First-principles data

Compound & Symmetry & Case & Theory & Calculated smallest valence-to-conduction band gap at the same k-point [eV] \\
\hline
orthorhombic ordered Al$_{0.75}$In$_{0.25}$P$_{0.25}$As$_{0.25}$Sb$_{0.5}$ & Amm2 & at the lattice parameters of Al$_3$GaPAsSb$_2$ & hybrid DFT (HSE06) & 1.206 \\